DFT results

At the GGA-PBEsol level, ScAl5N6 (P3m1) (+3% biaxial strain in the (0001) plane, other dimensions held) shows an energy relative to the unstrained cell of 26.47 meV/atom and a mean in-plane stress, positive in tension of 12.18 GPa.
At the TASK level, orthorhombic Cd2Hg2SeTe3 (Amm2, No. 38) shows a hole mass (harmonic mean over directions) of 0.144 m_e.
According to HSE, trigonal Al3In3P2Sb4 (P3m1, No. 156) has a calculated smallest direct gap of 0.151 eV, a shear modulus (Hill average) of 30.27 GPa, a Young's modulus (Hill average) of 77.08 GPa, an elastic constant C11 of 99.40 GPa, an elastic constant C12 of 39.44 GPa and an elastic constant C13 of 28.00 GPa.
According to HLE17, rhombohedral TlYSe2 (R-3m, No. 166) has a calculated band gap of 1.90 eV.
According to BEEF-vdW, orthorhombic V3CN2 (Immm, No. 71) has a density of states within about 0.2 eV of the Fermi level of 0.766 states/eV per atom.
At the PBEsol+DMFT level, tetragonal VTa5 (P4/mmm, No. 123) (uniaxially strained by -3% along [110]) shows a largest lasting moment of a d shell in the paramagnet of 0.561 μB, a largest instantaneous moment of a d shell of 1.920 μB and a mass enhancement of the quasiparticles of 1.147.
At the HSE level, SrCaAgAs (F-43m) (on the lattice of SrCaAgSb) shows a calculated smallest direct gap of 0.200 eV.
At the PET-MAD-S 1.6 (machine-learned potential) level, orthorhombic molybdenum diphosphide (Cmc21, No. 36) shows a volume of 14.8 Å³ per atom.